Simulation summary

HSE06-D3(BJ)//r2SCAN+rVV10 run on a-Si3N4 with 4.3 NH2/nm² and 4.3 NH/nm², reaction N-H* + benzaldehyde → N-(benzaldehyde·H)*, 1.16 nm² supercell (remark: not checked against measurements; its edge-sharing tetrahedra may be unusually reactive; one patch of a glass that a learned potential made; the slab has a lower form) finished: reaction energy from the separated reactants to the adsorbed products = -1.20 eV
r2SCAN+rVV10//rev-vdW-DF2 run on Cp(ads) → cyclo[CCHCHCHCH](ads) + H(ads) on HfN(100) (Hf/N termination) (remark: not checked against measurements; the program warned about an electronic state) finished: reaction energy at infinite separation of the adsorbed species = 0.07 eV
r2SCAN+rVV10//rev-vdW-DF2 run on the reaction Al(CH3CH(CH2)CH3)Cl* → AlCl* + CH3CH(CH2)CH3* on Al/Sc-terminated Al3Sc(111) (remark: this method puts whole depositions too far uphill) finished: reaction energy at infinite separation of the adsorbed species = 0.32 eV
r2SCAN+rVV10//rev-vdW-DF2 run on reaction Al(C2H5)2* + IrCl(CO)3* → Al(C2H5)2Cl* + Ir(CO)3* on the Al/Ir-terminated IrAl(110) surface (remark: this method puts whole depositions too far uphill) finished: reaction energy at infinite separation of the adsorbed species = -0.68 eV
r2SCAN+rVV10 run on bare TiN(100), reaction Hacac → acac* + H* (by O-H scission, with the H going to the surface's N; Hacac = acetylacetone (enol)), 1.16 nm² cell (remark: not checked against measurements) finished: reaction energy from the separated reactants to the adsorbed products = -1.64 eV
optB88-vdW//rev-vdW-DF2 run on surface reaction Al(CH3)3Cl* + TiCl3* → Al(CH3)2Cl* + Ti(CH3)Cl3* on the Al-terminated γ-TiAl(110) surface (remark: this method puts whole depositions too far uphill) finished: reaction energy at infinite separation of the adsorbed species = -0.82 eV
optB88-vdW//r2SCAN+rVV10 run on bare Cu(111), reaction Hf(OiPr)4 → Hf(OiPr)3* + OiPr* (Hf(OiPr)4 = tetraisopropoxohafnium), 1.48 nm² cell (remark: not checked against measurements) finished: reaction energy from the separated reactants to the adsorbed products = -1.40 eV
HSE06-D3(BJ)//r2SCAN+rVV10 run on amorphous SiO2 surface with an OH density of 4.1 nm⁻², reaction O-H* + MoCl5 → O-MoCl4* + HCl at a full inhibitor layer of tris(dimethylamino)(methyl)silane (bound by SiMe(NMe2)3 + H* → SiC5H15N2* + C2H7N; 1.4 per nm²), 1.45 nm² supercell (remark: not checked against measurements; one patch of a glass that a learned potential made; the slab has a lower form) finished: reaction energy between isolated reactants and isolated products = -0.38 eV
optB88-vdW//rev-vdW-DF2 run on decomposition of surface-bound Ni(PF3)2 to surface-bound Ni(PF3) and PF3 on silicon-terminated NiSi2(111) (remark: this method puts whole depositions too far uphill) finished: reaction energy at infinite separation of the adsorbed species = 0.02 eV
optB88-vdW//rev-vdW-DF2 run on dissociation of adsorbed CH3CH(CH3)OH into adsorbed CH3CH(CH2)OH and H on Rh(111) (remark: not checked against measurements) finished: reaction energy at infinite separation of the adsorbed species = 0.08 eV
r2SCAN+rVV10 run on (2×1) Si(100) with one fluorine atom chemisorbed on each atom of the surface dimers, etch step (*Si)2(*SiF)SiF + F2(g) → (*Si)(*SiF)SiF2 + *SiF (F2 breaking the Si-Si back bond; biaxially strained by +2%), 1.23 nm² surface cell (remark: not checked against measurements) finished: reaction energy from separated reactants to product = -7.36 eV
r2SCAN+rVV10//rev-vdW-DF2 run on reaction Mo(PhMe)* → Mo(cyclo[C(CH2)CHCHCHCHCH])* + H* on Mo(110) (remark: this method puts whole depositions too far uphill) finished: reaction energy at infinite separation of the adsorbed species = -0.88 eV
RPBE//rev-vdW-DF2 run on B–N bond cleavage in adsorbed BN, leaving B* and N*, on CoAl(110) with mixed Al/Co termination (remark: not checked against measurements) finished: reaction energy at infinite separation of the adsorbed species = 0.32 eV
RPBE//rev-vdW-DF2 run on the reaction N2* → 2 N* on Ru(10-15) (remark: not checked against measurements) finished: reaction energy at infinite separation of the adsorbed species = -1.33 eV
optB88-vdW//r2SCAN+rVV10 run on (0001) face of 4H-SiC with a single OH on every outermost silicon, reaction O-H* + MoO2Cl2 → O-MoO2Cl* + HCl, 0.98 nm² supercell (remark: not checked against measurements; on the hexagonally stacked one of this polytype's two terraces) finished: reaction energy from the separated reactants to the adsorbed products = -0.66 eV, reaction energy between isolated reactants and isolated products = -0.30 eV, energy required to desorb the gaseous product = 0.36 eV
optB88-vdW//r2SCAN+rVV10 run on bare NiSi(010) slab cut from the Pnma cell with b as its shortest edge, reaction H2 → H* + H*, 1.13 nm² supercell (remark: not checked against measurements; the slab has a lower form) finished: reaction energy from the separated reactants to the adsorbed products = 0.10 eV
r2SCAN+rVV10//rev-vdW-DF2 run on splitting of surface-bound SiH3OC(CH3)(CHC(CH3)(O)) into surface-bound acac and SiH3 fragments on the CoSi2(111) slab terminated by silicon, acac: acetylacetonate (remark: not checked against measurements; a lower, chelated state may have been missed) finished: reaction energy at infinite separation of the adsorbed species = -0.63 eV
rev-vdW-DF2 run on SiClF2(ads) → SiClF(ads) + F(ads) on Ni-terminated δ-Ni2Si(100) (axes b < a < c) (remark: not checked against measurements) finished: reaction energy at infinite separation of the adsorbed species = 0.71 eV
rev-vdW-DF2//r2SCAN+rVV10 run on fluorinated α-Al2O3(0001), with 15.3 F per nm², ligand transfer F* + BBr3 → Br* + BFBr2, which hands Br to a top Al atom (originally bonded to 3 O and 3 F), 1.37 nm² cell (remark: not checked against measurements; a surface atom is also pulled from its site; the product has a lower form) finished: ΔE (separated reactants → separated products) = 1.88 eV, ΔE_des of the gaseous product = 0.36 eV
rev-vdW-DF2//r2SCAN+rVV10 run on amorphous TiO2 surface with an OH density of 4.1 nm⁻², reaction [C4H9S]* + Ti(NMe2)4 → NMe2* + [C4H9S]Ti(NMe2)3 (Ti(NMe2)4 = tetrakis(dimethylamido)titanium) at a full inhibitor layer of butanethiol (bound by BuSH + OH* → C4H9S* + H2O; 2.7 per nm²), 1.46 nm² supercell (remark: not checked against measurements; in the adsorbed product the ligand only bridges to the surface; one patch of a glass that a learned potential made) finished: reaction energy from the separated reactants to the adsorbed products = -1.25 eV
r2SCAN+rVV10 run on low-k organosilicate glass (SiCOH) with a 1:3 CH3:Si ratio (Si30C10O55H30 supercell), reaction Si-O + H2O → Si-OH + H-O of one molecule with one Si-O bond, site-averaged over 3 representative bonds (remark: this method missed its lab check on reaction energies; the glass is a bond-switching model) finished: Δ_rE relative to the infinitely separated molecule and glass, negative if exoergic = 0.24 eV
r2SCAN+rVV10//rev-vdW-DF2 run on elementary step H2(ads) + O(ads) → OH(ads) + H(ads) on W(110) (remark: not checked against measurements) finished: reaction energy at infinite separation of the adsorbed species = 0.20 eV
PBE0-D3(BJ) on r2SCAN+rVV10 geometries run on H12Si108 model of a-Si:H with 10% H, reaction Si-H + H2O → Si-OH + H2 of one molecule with one Si-H bond, at one 1.5 Å bond picked as typical, with the attacked Si bonded to 2 H and 2 Si, and the leaving H to 1 Si (remark: the same calculation in r2SCAN+rVV10 missed its lab check on reaction energies; a learned potential made the glass; some cells of the glass have a lower form) finished: energy of reaction (referenced to the free gas and pristine glass, with the byproduct desorbed to the gas phase, negative when favorable) = -0.52 eV
optB88-vdW//rev-vdW-DF2 run on Si2H6* → SiH3SiH2* + H* on the Si/Ti-terminated C54-TiSi2(131) surface (lattice parameters a < b < c) (remark: not checked against measurements; an adsorbate has partly split) finished: reaction energy at infinite separation of the adsorbed species = -0.45 eV
r2SCAN+rVV10 run on organosilicate glass (SiCOH) with 25% of its bridges as Si-CH2-Si (Si32C16O48H32 model), reaction Si-O + H2O → Si-OH + H-O of one molecule with one Si-O bond, breaking one 1.63 Å bond, chosen for its low saddle-point energy, between an attacked Si with 4 O ligands and a leaving O linking 2 Si at an angle of 134° (remark: this method missed its lab check on reaction energies; the glass is a bond-switching model) finished: Δ_rE relative to the infinitely separated molecule and glass, negative if exoergic = 0.02 eV
RPBE//rev-vdW-DF2 run on the reaction CH2C* → CH2* + C* on Si-terminated tetragonal WSi2(112) (remark: not checked against measurements; the surface itself rearranges) finished: reaction energy at infinite separation of the adsorbed species = 0.59 eV
RPBE//rev-vdW-DF2 run on the reaction cyclo[C(CH)CHCHCHCH]* → CHCHCHCHCCH* on Si-terminated PtSi(011) (axes b < a < c) (remark: not checked against measurements) finished: reaction energy at infinite separation of the adsorbed species = 0.33 eV
RPBE//rev-vdW-DF2 run on reaction Mo(Cp)* → Mo(cyclo[CCHCHCHCH])* + H* on Si-terminated hexagonal MoSi2(10-11) (remark: this method puts whole depositions too far uphill) finished: reaction energy at infinite separation of the adsorbed species = 0.18 eV
r2SCAN+rVV10 run on Pt(111) at a terrace loading of 8.4 F/nm², etch step *PtF5 + *F → PtF6(g) (the Pt is an adatom, and takes F from the terrace), 1.07 nm² surface cell (remark: not checked against measurements; its electronic state is in doubt; the initial surface has a lower form; the open-shell product is less sure) finished: E_rxn to the isolated products = 2.73 eV
RPBE//rev-vdW-DF2 run on *Al(N(CH3)2)3F → *Al(N(CH3)2)2F + *N(CH3)2 on RhAl(110) (Al/Rh termination) (remark: this method puts whole depositions too far uphill) finished: reaction energy at infinite separation of the adsorbed species = -0.83 eV
rev-vdW-DF2 run on reaction Mo((CH3)3CN)N* → MoN* + (CH3)3CN* on Mo/N-terminated β-Mo2N(001) (remark: this method puts whole depositions too far uphill; the program warned about an electronic state) finished: reaction energy at infinite separation of the adsorbed species = 0.44 eV
r2SCAN on r2SCAN+rVV10 geometries run on amorphous Si44N62H26 (a model of SiN:H at 20 at.% H concentration), reaction Si-N + H2O → Si-OH + H-N of one molecule with one Si-N bond, lowest among the bonds of this kind examined (remark: the same calculation in r2SCAN+rVV10 missed its lab check on reaction energies; the glass is a bond-switching model; includes a lasting rearrangement of the glass) finished: Δ_rE relative to the infinitely separated molecule and glass, negative if exoergic = -1.36 eV